Calculated properties

Q: What does r2SCAN molecular dynamics give for the recoil ejection of HfF from the surface of hydroxylated monoclinic HfO2(-111) (2.3 terminal and 2.3 bridging OH per nm²) with OH replaced by F at 4.6 per nm² (Hf at z_top − 1.19 Å (z_top = highest atom), HfF kicked as one unit along the outward normal with its shared ligands, bonded to the surface via 5 Hf-O, 1 Hf-F and 1 F-Hf, A = 1.31 nm², T = 0 K, 19.54 eV recoil, single trajectory, fragment = kicked atoms + ligands that went with them − any that came off) (remark: may be off, as the trajectory didn't conserve energy well)?
A: The restoring force on the departing fragment at 13.5 fs is 6.64 eV/Å, the restoring force on the departing fragment at 24.76 fs is 7.34 eV/Å, the restoring force on the departing fragment at 39.91 fs is 6.80 eV/Å, the restoring force on the departing fragment at 57.35 fs is 6.67 eV/Å, the restoring force on the departing fragment at 78.63 fs is 6.74 eV/Å and the restoring force on the departing fragment at 112.2 fs is -4.07 eV/Å.

Task: estimate the r2SCAN molecular dynamics result for the recoil ejection of Ga(OH2) from the surface of initially bare amorphous InGaZnO4, then modified (added HCl: 12.0 per nm²) (kick along the outward normal to the group Ga(OH2) as a whole, which has 4 Ga-O bonds to the surface and whose Ga lies 6.90 Å below the highest atom, 1.16 nm² cell at 0 K, one trajectory after a recoil of 20.41 eV, the departing fragment being the kicked atoms with any ligands that hung on them, less any that have broken away) (remark: may be off, as the trajectory didn't conserve energy well; a learned potential made the glass).
Answer: restoring force on the departing fragment at 8 fs 6.92 eV/Å, restoring force on the departing fragment at 16.69 fs 9.35 eV/Å, restoring force on the departing fragment at 25.59 fs 5.80 eV/Å, restoring force on the departing fragment at 36.77 fs 3.83 eV/Å, restoring force on the departing fragment at 50.63 fs 2.86 eV/Å and restoring force on the departing fragment at 63.56 fs -0.12 eV/Å